Calculated properties

ScZr2Ir4Zn (#166) / DFT-r2SCAN / maximum ρλ over the transport axes 16.4 ×10⁻¹⁶ Ω m² / transport spin polarization Pt 83 %